Simulation summary

When the (112) facet of NbCoRu (space group No. 107) is calculated with r2SCAN, the E_surf is 2.62 J/m².

When Na32Mn7GaO32 (space group No. 1) is calculated with r2SCAN+U, the modulus of rigidity is 28 GPa and the E-modulus is 72 GPa.

When AgCdGaSe3 (space group No. 8) is calculated with r2SCAN+rVV10, the crystallographic density D_x is 5.65 g/cm3, the energy above the convex hull of competing phases is 26 meV atom⁻¹ and the cohesive energy (E_coh) is 3.17 eV per atom.

When Mg2Al2Te2S3 (space group No. 164) is calculated with r2SCAN, the E_form is -1.16 eV per atom.